We ran r2SCAN with HSE06 band edges on a Si-for-Ti substitution (Si_Ti) in tetragonal perovskite BaO3Ti (remark: the perfect host is probably unstable at 0 K) and found that its most positive stable charge state is 2 e and its lower limit of the stable charge states is 0.00 e.
We ran HSE on H on N's site in ScAl7N8 [Cm] (an ordered alloy, on the 4b site with 3 Al + 1 Sc neighbours at a mean 1.91 Å) and found that its most positive stable charge state is 2 e and its lower limit of the stable charge states is -2 e.
When Ga on Y's site in YAl3N4 [Cm] (an ordered alloy) is calculated with HSE (remark: a charge may not be stable; the carriers may be the host's own), the most positive stable charge state is 2 e.
When an Al-for-Ca substitution (Al_Ca) in cubic CaF2 (calcium fluoride) [Fm-3m] is calculated with HSE (remark: this method missed its lab check), the most positive stable charge state is 1 e and the lower limit of the stable charge states is -1 e.
We ran HSE on a Fe-for-W substitution (Fe_W) in 2H-Se2W [P63/mmc] (remark: a further charge may be stable; this method missed its lab check) and found that its most positive stable charge state is 0.00 e and its lower limit of the stable charge states is -2 e.
When a Mg interstitial defect (Mg_i) in hexagonal GeO2 is calculated with r2SCAN with HSE06 band edges (remark: a further charge may be stable; a lower state may be missing), the most positive stable charge state is 2 e and the lower limit of the stable charge states is 0.00 e.
We ran HSE on a Co-for-Al substitution (Co_Al) in monoclinic InAl7N8 (indium aluminum nitride) [Cm] (an ordered alloy, on the 4b site with 4 N neighbours at a mean 1.89 Å) (remark: this method missed its lab check) and found that its most positive stable charge state is 1 e and its lower limit of the stable charge states is -1 e.
When a Na interstitial defect (Na_i) in γ-InSe is calculated with DD-RSH-CAM (remark: a lower state may be missing; this method missed its lab check), the most positive stable charge state is 1 e and the lower limit of the stable charge states is 0.00 e.
We ran DD-RSH-CAM on an In-for-Zn substitution (In_Zn) in cubic ZnTe (zinc telluride) [F-43m] (remark: this method missed its lab check) and found that its most positive stable charge state is 1 e and its lower limit of the stable charge states is -1 e.
We ran DD-RSH-CAM on a Cl interstitial defect (Cl_i) in cubic In3AlAs4 (indium aluminum arsenide) [P-43m] (an ordered alloy) (remark: a lower state may be missing; this method missed its lab check) and found that its most positive stable charge state is 1 e and its lower limit of the stable charge states is -1 e.
We ran DD-RSH-CAM on Zn on Ti's site in tetragonal PbTiO3 [P4mm] (remark: a further charge may be stable) and found that its most positive stable charge state is 0.00 e and its lower limit of the stable charge states is -2 e.
We ran HSE on a substitutional Fe atom (Fe_C) in cubic C [Fd-3m] (remark: this method missed its lab check) and found that its most positive stable charge state is 1 e and its lower limit of the stable charge states is -1 e.
We ran DD-RSH-CAM on interstitial Ru in GaAl7N8 [Cm] (an ordered alloy) (remark: a lower state may be missing; this method missed its lab check) and found that its most positive stable charge state is 3 e and its lower limit of the stable charge states is -2 e.
We ran r2SCAN+rVV10 with HSE06 band edges on an In-for-Ge substitution (In_Ge) in α-GeTe (remark: a further charge may be stable; this method missed its lab check) and found that its most positive stable charge state is 0.00 e and its lower limit of the stable charge states is -1 e.
We ran HSE on F-for-S substitution in a freestanding 2H-phase MoS2 monolayer and found that its maximum stable charge state is 1 e and its lower limit of the stable charge-state range is 0.00 e.
When Ge on C's site in 3C-SiC [F-43m] is calculated with HSE (remark: a charge may not be stable), the most positive stable charge state is 2 e.